First-principles data

When the reaction SiMe2(nOct)(NMe2) → SiMe2(nOct)* + NMe2* (SiMe2(nOct)(NMe2) = (dimethylamino)dimethyl(octyl)silane) on a-HfO2 (6.7 OH/nm²) (2.39 nm² cell) is calculated with HSE06-D3(BJ)//r2SCAN+rVV10 (remark: r2SCAN+rVV10 missed its lab check on barriers; one patch of a glass that a learned potential made), the transition-state energy relative to the separated reactants is -0.57 eV.